With r²SCAN, we obtain for Y2NiAs in Amm2 a single-crystal elastic constant C44 of 50.5 GPa, a single-crystal elastic constant C55 of 59.5 GPa and a single-crystal elastic constant C66 of 70.1 GPa.

Calculations on rhombohedral F12OTl2Zr3 in R-3m, No. 166 with r²SCAN yield a single-crystal elastic constant C11 of 166 GPa, a single-crystal elastic constant C12 of 64.6 GPa, a single-crystal elastic constant C13 of 30.8 GPa, a single-crystal elastic constant C33 of 79.3 GPa, a single-crystal elastic constant C44 of 20.0 GPa and a single-crystal elastic constant C14 of -0.1 GPa.

Calculations on triclinic O7P2Pb2 in P-1, No. 2 with r²SCAN yield a single-crystal elastic constant C24 of 8.9 GPa, a single-crystal elastic constant C25 of 9.4 GPa, a single-crystal elastic constant C26 of -0.6 GPa, a single-crystal elastic constant C34 of -0.6 GPa, a single-crystal elastic constant C35 of 16.8 GPa and a single-crystal elastic constant C36 of 1.1 GPa.

Calculations on YMgCo2Ge2 in P-3m1 with r²SCAN yield a single-crystal elastic constant C11 of 223 GPa, a single-crystal elastic constant C12 of 66.4 GPa, a single-crystal elastic constant C13 of 46.1 GPa, a single-crystal elastic constant C33 of 179 GPa, a single-crystal elastic constant C44 of 62.5 GPa and a single-crystal elastic constant C14 of 30.2 GPa.

Calculations on rhombohedral La5Te8Y3 in R-3m, No. 166 with r2SCAN+rVV10 yield a single-crystal elastic constant C11 of 95.8 GPa, a single-crystal elastic constant C12 of 35.7 GPa, a single-crystal elastic constant C13 of 57.8 GPa, a single-crystal elastic constant C33 of 75.1 GPa, a single-crystal elastic constant C44 of 51.8 GPa and a single-crystal elastic constant C14 of -29.8 GPa.

Calculations on tetragonal Ba2FeO6Sn in P4/mmm, No. 123 with r2SCAN+U yield a single-crystal elastic constant C11 of 270 GPa, a single-crystal elastic constant C12 of 95.3 GPa, a single-crystal elastic constant C13 of 96.2 GPa, a single-crystal elastic constant C33 of 264 GPa, a single-crystal elastic constant C44 of 105 GPa and a single-crystal elastic constant C66 of 106 GPa.

With r2SCAN+U, we obtain for monoclinic CaO8V4 in Cm, No. 8 a single-crystal elastic constant C44 of 39.0 GPa, a single-crystal elastic constant C55 of 41.4 GPa, a single-crystal elastic constant C66 of 68.6 GPa, a single-crystal elastic constant C15 of -25.3 GPa, a single-crystal elastic constant C25 of -14.8 GPa and a single-crystal elastic constant C35 of -16.5 GPa.

With r²SCAN, we obtain for monoclinic Ca2N2O11Ti6 in Cm, No. 8 a single-crystal elastic constant C44 of 70.5 GPa, a single-crystal elastic constant C55 of 43.9 GPa, a single-crystal elastic constant C66 of 42.5 GPa, a single-crystal elastic constant C15 of 3.6 GPa, a single-crystal elastic constant C25 of 5.5 GPa and a single-crystal elastic constant C35 of 16.0 GPa.